Task: estimate the GGA-PBEsol result for Se substituting for P (site 3 of 3) in Ga8P3As5 (Cm) (1 in 6) (remark: doubtful).
Answer: substitution energy E<sub>sub</sub> 0.47 eV

Q: What does HSE give for a titanium atom occupying a zirconium lattice site in Ta<sub>3</sub>ZrC<sub>4</sub> (Pmmm) (1/4 substitution) (remark: doubtful: it includes the strain energy of another functional's geometry)?
A: The substitution energy E<sub>sub</sub> is -0.10 eV.

Q: What does MACE-MPA-0 (machine-learned potential) give for a hafnium atom occupying a dysprosium lattice site in Heusler InCu<sub>2</sub>Dy (1/8 substitution)?
A: The substitution energy E<sub>sub</sub> is 0.56 eV.

Task: estimate the SG4 result for Sb substituting for Se in AgCuIn2Se4 (I-42m) (1 in 16) (remark: doubtful: it includes the strain energy of another functional's geometry).
Answer: substitution energy E<sub>sub</sub> 1.35 eV

Q: What does r²SCAN+rVV10 give for a palladium atom occupying a tantalum lattice site in tantalum pentoxide (Cmmm) (1/8 substitution)?
A: The substitution energy E<sub>sub</sub> is 11.77 eV.

Task: estimate the LDA result for a zinc atom occupying an aluminum lattice site (3-fold site) in Al<sub>3</sub>YC<sub>3</sub> (P6<sub>3</sub>/mmc) (1/24 substitution) (remark: doubtful: it includes the strain energy of another functional's geometry).
Answer: substitution energy E<sub>sub</sub> 2.29 eV

Task: estimate the MACE-MPA-0 (machine-learned potential) result for a lanthanum atom occupying a barium lattice site in Sn<sub>5</sub>Ag<sub>3</sub>Ba<sub>2</sub> (C222) (1/6 substitution) (remark: doubtful).
Answer: substitution energy E<sub>sub</sub> 0.45 eV

Q: What does r²SCAN give for an indium atom occupying a gallium lattice site (site 2 of 4) in Ga<sub>7</sub>NAs<sub>6</sub> (I-4m2) (1/14 substitution)?
A: The substitution energy E<sub>sub</sub> is 0.45 eV.